{"formula": "TiNbNi", "sg": "I4mm", "xc": "GGA-PBEsol", "θD from elastic constants [K]": 330.3}
{"formula": "KNaZn2P2", "sg": "P-3m1", "xc": "SOGGA", "θD from elastic constants [K]": 363.1}
{"formula": "Sr₂Cu", "sg": "Pnnm, No. 58", "xc": "vdW-DF-C09", "θD from elastic constants [K]": 124.3}
{"formula": "Ba₂SrB₂O₆", "sg": "C2/m, No. 12", "xc": "GGA-PBEsol", "θD from elastic constants [K]": 353.4}
{"formula": "ScTiFe₂Re₂", "sg": "Imm2, No. 44", "xc": "MACE-MPA-0 (machine-learned potential)", "θD from elastic constants [K]": 353.3}
{"formula": "SrCaZr₂O₆", "sg": "Imm2, No. 44", "xc": "HSE03+SOC", "θD from elastic constants [K]": 577.0}
{"formula": "Rb₃AgF₄", "sg": "Immm, No. 71", "xc": "PET-MAD-S 1.6 (machine-learned potential)", "θD from elastic constants [K]": 156.2}
{"formula": "Hg₅AuCu₂", "sg": "I4/mmm, No. 139", "xc": "MACE-MPA-0 (machine-learned potential)", "θD from elastic constants [K]": 73.90}
{"formula": "Cd₂ZnSeTe₂", "sg": "P3m1, No. 156", "xc": "GGA-PBEsol", "θD from elastic constants [K]": 184.2}
{"formula": "Ti₅Pt₃", "sg": "Cmmm, No. 65", "xc": "HSE", "θD from elastic constants [K]": 276.2}
{"formula": "PbCd₃Se₂Te₂", "sg": "Cm, No. 8", "xc": "GGA-PBEsol", "θD from elastic constants [K]": 131.9}
{"formula": "Mg4InGaAs2N8", "sg": "Pm", "xc": "GGA-PBEsol", "θD from elastic constants [K]": 568.9}